Computed values

| crystal | symmetry | method | remark | minimum optical phonon frequency ω_min at the Γ point (imaginary modes negative) [cm-1] |
|---|---|---|---|---|
| Ti2Co2GeSi | P-6 | PET-OMat-S (machine-learned potential) | - | 53.96 |
| TlNbS3 | Pnma, no. 62 | MACE-MPA-0 (machine-learned potential) | doubtful: it relaxed to a cell whose proportions differ from the given one's by over 8% | 24.61 |